Simulation summary

| compound | space group | system | theory | remark | result |
|---|---|---|---|---|---|
| non-crystalline In–Ga–Zn oxide with [In]:[Ga]:[Zn] = 2:1:2 | - | In atom (bonded to 4 O; 3.13 Å from the defect) at two interstitial H from a split H2 (charge 0; as one H on metal and a hydroxyl; the metals nearest to either H are Zn at 1.6 Å, In at 2.7 Å, In at 2.8 Å, Zn at 2.8 Å and In at 3.1 Å) | r2SCAN meta-GGA | not checked against measurements; a learned potential made the glass; with the core hole its sign may differ | initial-state indium 1s core-electron binding energy minus its mean value in the film without defects 0.25 eV; change in the atom's initial-state In 1s binding energy on introducing the defect -0.16 eV |
| P63mc ZnO containing 2.6×10²¹ cm⁻³ of P_Zn substitutional defects (6.25% of Zn sites) | - | periodic array of neutral dopants, at the undoped r2SCAN lattice, site symmetry m, no spin-orbit coupling | LAK on r2SCAN geometries | the same calculation in HSE06 missed its lab check | free-carrier optical mass for light polarised along c (rigid-band host, equal electron concentration) 0.567 mₑ; optical effective mass normal to c of the undoped host at the same electron density in the rigid-band approximation 0.586 mₑ |
| surface step Cu(P(CH₃)₃)* → Cu* + P(CH₃)₃* on the Al/Cu-terminated η2-CuAl(001) surface (axes b < c < a) | - | - | harmonic transition-state theory on r2SCAN+rVV10//rev-vdW-DF2 | the same calculation in rev-vdW-DF2 missed its lab check on barriers | 200 °C forward rate constant, log10(k/s⁻¹) 2.1; 300 °C forward rate constant, log10(k/s⁻¹) 4.0; 400 °C forward rate constant, log10(k/s⁻¹) 5.2; lg(k_rev/s⁻¹) at 300 °C, site-normalised, unit coverages 8.2 |
| CHCCHCCF₂ on the θ-CuAl₂(101) surface terminated by Al and Cu | - | - | r2SCAN+rVV10//rev-vdW-DF2 | the same calculation in rev-vdW-DF2 missed its lab check on binding energies | harmonic-oscillator adsorption free energy at 10 Pa, 200 °C -1.83 eV; harmonic-oscillator adsorption free energy at 10 Pa, 300 °C -1.50 eV; harmonic-oscillator adsorption free energy at 10 Pa, 400 °C -1.18 eV |
| single Mg atom adsorbed at the B step edge (triangular microfacet) of Ag(111) | - | - | RPBE | the same calculation in r2SCAN+rVV10 missed its lab check on barriers | upper-terrace diffusion barrier (hopping) 0.029 eV; Ed for hopping along the lower side of the step edge 0.175 eV; E_hop for descent over the step (from the upper edge) 0.255 eV; ES barrier for descent by hopping, E_saddle(step) − E_saddle(terrace) 0.218 eV; push-out barrier for step descent, from the upper edge 0.067 eV; Ehrlich–Schwoebel barrier for exchange (step-descent saddle energy minus terrace saddle energy) 0.030 eV |
| OsSi | Pm-3m | free-standing 3.09 nm thick (100) film, 21 atomic layers, both faces Si-terminated, 300 K, current along [010], by projection on atomic spheres | r2SCAN meta-GGA | magnetic here, unlike the bulk, perhaps spuriously; functionals differ widely on its moments; another spin state competes | surface-state fraction GSS/G of the ballistic conductance (states over 75% localised within 5 Å of the surface) 30 % |
| Ru₆₅Ta₃₅ in the amorphous state | - | melt-quenched | LDA on PBEsol geometries | a learned potential made the glass | Fermi-level density of states 0.83 states/(eV atom) |
| ordered Hf₀.₅Zr₀.₅O₂ | Pc, no. 7 | scandium–tantalum defect pair (Sc_{Hf}–Ta_{Hf}), polar orthorhombic phase, Hf and Zr in alternate (001) planes, charge 0, atom: O with 1 Ta at 2.00 Å, 2 Zr at 2.12 to 2.25 Å and 1 Sc at 2.42 Å, 2.0 Å from the defect | PBEsol ΔSCF on r2SCAN geometries | such values missed their lab check | oxygen 1s core-electron binding energy minus its value at the same site in the defect-free lattice 0.11 eV; O 1s core-level shift with respect to the site-averaged pristine bulk value 0.34 eV |
| Ga₂O₃ (amorphous) | - | Ga atom (bonded to 5 O; 3.06 Å from the defect) at an O vacancy holding one H (charge -1; as H on metal; the missing O was bonded to 3 Ga; nearest metals Ga at 1.9 Å, Ga at 1.9 Å, Ga at 2.0 Å, Ga at 2.6 Å and Ga at 3.2 Å) | HSE06 on r2SCAN geometries | such values missed their lab check; a learned potential made the glass; metals trap two of the electrons | nuclear quadrupole coupling constant C_Q of ⁷¹Ga -16.2 MHz |
| non-crystalline In–Ga–Zn oxide with [In]:[Ga]:[Zn] = 2:3:1 | - | Ga atom (bonded to 4 O; 3.94 Å from the defect) at an O vacancy with one H 2.9 Å away (charge -1; as H on metal; the missing O was bonded to 2 In and 2 Ga; the metals nearest to the vacant site are Zn at 0.9 Å, In at 2.2 Å, In at 2.4 Å, Ga at 2.6 Å and Zn at 3.4 Å) | LAK on r2SCAN geometries | such values missed their lab check; a learned potential made the glass; metals trap two of the electrons, and in HSE06 such forms are almost never as stable as charge +1; the sign means little, as η is near 1 | nuclear quadrupole coupling constant C_Q of ⁷¹Ga -11.8 MHz |
| MgO | Fm-3m | Ti on Mg's site next to a vacancy of O, charge +1, spin 1/2, about C2v symmetry, nucleus: Ti with 5 O at 2.01 to 2.13 Å, part of the defect and with the most spin | HSE06 hybrid DFT | transition-metal guests' couplings missed their lab check; much of the isotropic part may be the PAW potential's error; the orbital term is left out, and may be large | principal titanium-47 hyperfine parameter closest to zero 13.3 MHz; ⁴⁷Ti principal hyperfine coupling constant (intermediate in magnitude) 16.1 MHz; ⁴⁷Ti principal hyperfine coupling constant (largest in magnitude) 65.0 MHz; core contribution to A_iso(⁴⁷Ti) 57.7 MHz |
| unbroken Al-O bond near the interface between amorphous Al₂O₃ and a single WSe₂ layer | - | 1.8 Å into the amorphous Al2O3 from interface 1, total charge 0, reaction: among the atoms of Al-O + HF, a step that breaks Al-O and O-H and forms Al-F and O-H | HISS | one path at one site in one model; a more direct path may be much lower; an end point may not be fully relaxed; may include a change elsewhere in the stack; not checked against measurements | forward barrier height 0.78 eV; reverse barrier 0.06 eV |